First-principles data

[r2SCAN] Gd7Ir2Se2 (Imm2), (021) surface plane: γ_surf = 0.87 J/m2
[r2SCAN+rVV10] FeAl2Se4 (P-3m1): ΔH_f = -0.77 eV atom⁻¹